We ran PBEsol+DMFT at 600 K on Ba4FeNbO8 (space group P21/c, no. 14) and found that its proportion of states on the magnetic ions at that gap's poorer edge is 0.00 %.